{"formula": "LiAuI4", "sg": "P21/c", "xc": "r2SCAN+rVV10", "square root of the a-axis mean-square displacement of Li at 298 K [angstrom]": 0.200, "u_rms(Li) along b at 298 K [angstrom]": 0.206, "root mean square atomic displacement (Li, ∥ c, 298 K) [angstrom]": 0.220, "square root of the a-axis mean-square displacement of Au at 298 K [angstrom]": 0.128, "u_rms(Au) along b at 298 K [angstrom]": 0.141, "root mean square atomic displacement (Au, ∥ c, 298 K) [angstrom]": 0.136}
{"formula": "monoclinic K4IrO4", "sg": "C2/m", "xc": "r²SCAN", "square root of the a-axis mean-square displacement of K at 298 K [angstrom]": 0.138, "u_rms(K) along b at 298 K [angstrom]": 0.127, "root mean square atomic displacement (K, ∥ c, 298 K) [angstrom]": 0.134, "square root of the a-axis mean-square displacement of Ir at 298 K [angstrom]": 0.095, "u_rms(Ir) along b at 298 K [angstrom]": 0.088, "root mean square atomic displacement (Ir, ∥ c, 298 K) [angstrom]": 0.097}
{"formula": "hexagonal Bi2Ta3S6", "sg": "P63/mcm", "xc": "r²SCAN", "root mean square atomic displacement (Bi, ∥ c, 298 K) [angstrom]": 0.099, "rms vibrational amplitude of bismuth in a direction perpendicular to c at 298 K [angstrom]": 0.118, "root mean square atomic displacement (Ta, ∥ c, 298 K) [angstrom]": 0.069, "rms vibrational amplitude of tantalum in a direction perpendicular to c at 298 K [angstrom]": 0.067, "root mean square atomic displacement (S, ∥ c, 298 K) [angstrom]": 0.075, "rms vibrational amplitude of sulfur in a direction perpendicular to c at 298 K [angstrom]": 0.076}
{"formula": "trigonal Li2EuSiO4", "sg": "P3121", "xc": "r²SCAN", "root mean square atomic displacement (Li, ∥ c, 298 K) [angstrom]": 0.100, "rms vibrational amplitude of lithium in a direction perpendicular to c at 298 K [angstrom]": 0.100, "root mean square atomic displacement (Eu, ∥ c, 298 K) [angstrom]": 0.075, "rms vibrational amplitude of europium in a direction perpendicular to c at 298 K [angstrom]": 0.078, "root mean square atomic displacement (Si, ∥ c, 298 K) [angstrom]": 0.064, "rms vibrational amplitude of silicon in a direction perpendicular to c at 298 K [angstrom]": 0.064}
{"formula": "triclinic FeGe(BO3)2", "sg": "P-1", "xc": "r2SCAN+U", "square root of the a-axis mean-square displacement of B at 298 K [angstrom]": 0.060, "u_rms(B) along b at 298 K [angstrom]": 0.061, "root mean square atomic displacement (B, ∥ c, 298 K) [angstrom]": 0.070, "square root of the a-axis mean-square displacement of O at 298 K [angstrom]": 0.063, "u_rms(O) along b at 298 K [angstrom]": 0.064, "root mean square atomic displacement (O, ∥ c, 298 K) [angstrom]": 0.076}
{"formula": "orthorhombic lithium disilicate", "sg": "Ccc2", "xc": "r²SCAN", "square root of the a-axis mean-square displacement of Li at 298 K [angstrom]": 0.103, "u_rms(Li) along b at 298 K [angstrom]": 0.106, "root mean square atomic displacement (Li, ∥ c, 298 K) [angstrom]": 0.109, "square root of the a-axis mean-square displacement of Si at 298 K [angstrom]": 0.070, "u_rms(Si) along b at 298 K [angstrom]": 0.070, "root mean square atomic displacement (Si, ∥ c, 298 K) [angstrom]": 0.066}
{"formula": "orthorhombic ordered Ba0.5Ca0.5Ga2O4", "sg": "Imm2", "xc": "r²SCAN", "square root of the a-axis mean-square displacement of Ba at 298 K [angstrom]": 0.088, "u_rms(Ba) along b at 298 K [angstrom]": 0.092, "root mean square atomic displacement (Ba, ∥ c, 298 K) [angstrom]": 0.117, "square root of the a-axis mean-square displacement of Ca at 298 K [angstrom]": 0.092, "u_rms(Ca) along b at 298 K [angstrom]": 0.085, "root mean square atomic displacement (Ca, ∥ c, 298 K) [angstrom]": 0.087}
{"formula": "monoclinic ordered Mg0.5Cd0.5Se", "sg": "Pc", "xc": "r2SCAN+rVV10", "square root of the a-axis mean-square displacement of Se at 298 K [angstrom]": 0.131, "u_rms(Se) along b at 298 K [angstrom]": 0.139, "root mean square atomic displacement (Se, ∥ c, 298 K) [angstrom]": 0.128}
{"formula": "Ga4TiO8", "sg": "C2/m", "xc": "r²SCAN", "square root of the a-axis mean-square displacement of Ga at 298 K [angstrom]": 0.064, "u_rms(Ga) along b at 298 K [angstrom]": 0.058, "root mean square atomic displacement (Ga, ∥ c, 298 K) [angstrom]": 0.065, "square root of the a-axis mean-square displacement of Ti at 298 K [angstrom]": 0.090, "u_rms(Ti) along b at 298 K [angstrom]": 0.075, "root mean square atomic displacement (Ti, ∥ c, 298 K) [angstrom]": 0.077}
{"formula": "rhombohedral ZnSn(BO3)2", "sg": "R-3", "xc": "r²SCAN", "root mean square atomic displacement (Zn, ∥ c, 298 K) [angstrom]": 0.077, "rms vibrational amplitude of zinc in a direction perpendicular to c at 298 K [angstrom]": 0.075, "root mean square atomic displacement (Sn, ∥ c, 298 K) [angstrom]": 0.061, "rms vibrational amplitude of tin in a direction perpendicular to c at 298 K [angstrom]": 0.055, "root mean square atomic displacement (B, ∥ c, 298 K) [angstrom]": 0.074, "rms vibrational amplitude of boron in a direction perpendicular to c at 298 K [angstrom]": 0.063}
{"formula": "monoclinic Ag2In2SiS6", "sg": "Cc", "xc": "r²SCAN", "square root of the a-axis mean-square displacement of Ag at 298 K [angstrom]": 0.174, "u_rms(Ag) along b at 298 K [angstrom]": 0.182, "root mean square atomic displacement (Ag, ∥ c, 298 K) [angstrom]": 0.189, "square root of the a-axis mean-square displacement of In at 298 K [angstrom]": 0.112, "u_rms(In) along b at 298 K [angstrom]": 0.133, "root mean square atomic displacement (In, ∥ c, 298 K) [angstrom]": 0.110}
{"formula": "monoclinic K2MoO2(P2O7)", "sg": "C2/c", "xc": "r²SCAN", "square root of the a-axis mean-square displacement of P at 298 K [angstrom]": 0.102, "u_rms(P) along b at 298 K [angstrom]": 0.119, "root mean square atomic displacement (P, ∥ c, 298 K) [angstrom]": 0.094, "square root of the a-axis mean-square displacement of O at 298 K [angstrom]": 0.129, "u_rms(O) along b at 298 K [angstrom]": 0.141, "root mean square atomic displacement (O, ∥ c, 298 K) [angstrom]": 0.129}
{"formula": "Na2AgF4", "sg": "P21/c", "xc": "r²SCAN", "square root of the a-axis mean-square displacement of F at 298 K [angstrom]": 0.139, "u_rms(F) along b at 298 K [angstrom]": 0.129, "root mean square atomic displacement (F, ∥ c, 298 K) [angstrom]": 0.136}
{"formula": "SrCaMgSbAs", "sg": "Cmc21", "xc": "r2SCAN+rVV10", "square root of the a-axis mean-square displacement of As at 298 K [angstrom]": 0.084, "u_rms(As) along b at 298 K [angstrom]": 0.100, "root mean square atomic displacement (As, ∥ c, 298 K) [angstrom]": 0.125}
{"formula": "Y2CuInS4", "sg": "Cmcm", "xc": "r²SCAN", "square root of the a-axis mean-square displacement of Y at 298 K [angstrom]": 0.079, "u_rms(Y) along b at 298 K [angstrom]": 0.092, "root mean square atomic displacement (Y, ∥ c, 298 K) [angstrom]": 0.090, "square root of the a-axis mean-square displacement of Cu at 298 K [angstrom]": 0.118, "u_rms(Cu) along b at 298 K [angstrom]": 0.124, "root mean square atomic displacement (Cu, ∥ c, 298 K) [angstrom]": 0.099}
{"formula": "orthorhombic ordered Mg0.25Cd0.75Te", "sg": "Amm2", "xc": "r2SCAN+rVV10", "square root of the a-axis mean-square displacement of Te at 298 K [angstrom]": 0.133, "u_rms(Te) along b at 298 K [angstrom]": 0.138, "root mean square atomic displacement (Te, ∥ c, 298 K) [angstrom]": 0.135}
{"formula": "tetragonal RbLaMo2O8", "sg": "P4/nnc", "xc": "r²SCAN", "root mean square atomic displacement (O, ∥ c, 298 K) [angstrom]": 0.116, "rms vibrational amplitude of oxygen in a direction perpendicular to c at 298 K [angstrom]": 0.115}
{"formula": "tetragonal Ag2BeSnS4", "sg": "I-4", "xc": "r²SCAN", "root mean square atomic displacement (S, ∥ c, 298 K) [angstrom]": 0.120, "rms vibrational amplitude of sulfur in a direction perpendicular to c at 298 K [angstrom]": 0.108}
{"formula": "tetragonal MgFeAlO4", "sg": "P4122", "xc": "r2SCAN+U", "root mean square atomic displacement (O, ∥ c, 298 K) [angstrom]": 0.066, "rms vibrational amplitude of oxygen in a direction perpendicular to c at 298 K [angstrom]": 0.066}
{"formula": "trigonal MgSnTe2", "sg": "P3m1", "xc": "r2SCAN+rVV10", "root mean square atomic displacement (Mg, ∥ c, 298 K) [angstrom]": 0.139, "rms vibrational amplitude of magnesium in a direction perpendicular to c at 298 K [angstrom]": 0.137, "root mean square atomic displacement (Sn, ∥ c, 298 K) [angstrom]": 0.137, "rms vibrational amplitude of tin in a direction perpendicular to c at 298 K [angstrom]": 0.144, "root mean square atomic displacement (Te, ∥ c, 298 K) [angstrom]": 0.131, "rms vibrational amplitude of tellurium in a direction perpendicular to c at 298 K [angstrom]": 0.129}
{"formula": "monoclinic SmSnF7", "sg": "P21/c", "xc": "r²SCAN", "square root of the a-axis mean-square displacement of F at 298 K [angstrom]": 0.124, "u_rms(F) along b at 298 K [angstrom]": 0.129, "root mean square atomic displacement (F, ∥ c, 298 K) [angstrom]": 0.124}
{"formula": "orthorhombic MnThSe3", "sg": "Cmcm", "xc": "r²SCAN", "square root of the a-axis mean-square displacement of Mn at 298 K [angstrom]": 0.168, "u_rms(Mn) along b at 298 K [angstrom]": 0.128, "root mean square atomic displacement (Mn, ∥ c, 298 K) [angstrom]": 0.101, "square root of the a-axis mean-square displacement of Th at 298 K [angstrom]": 0.073, "u_rms(Th) along b at 298 K [angstrom]": 0.098, "root mean square atomic displacement (Th, ∥ c, 298 K) [angstrom]": 0.091}
{"formula": "triclinic CrV3Se6", "sg": "P-1", "xc": "r²SCAN", "square root of the a-axis mean-square displacement of Se at 298 K [angstrom]": 0.084, "u_rms(Se) along b at 298 K [angstrom]": 0.087, "root mean square atomic displacement (Se, ∥ c, 298 K) [angstrom]": 0.093}
{"formula": "monoclinic Ti6C3N2", "sg": "C2/m", "xc": "r²SCAN", "square root of the a-axis mean-square displacement of Ti at 298 K [angstrom]": 0.051, "u_rms(Ti) along b at 298 K [angstrom]": 0.051, "root mean square atomic displacement (Ti, ∥ c, 298 K) [angstrom]": 0.051, "square root of the a-axis mean-square displacement of C at 298 K [angstrom]": 0.057, "u_rms(C) along b at 298 K [angstrom]": 0.057, "root mean square atomic displacement (C, ∥ c, 298 K) [angstrom]": 0.059}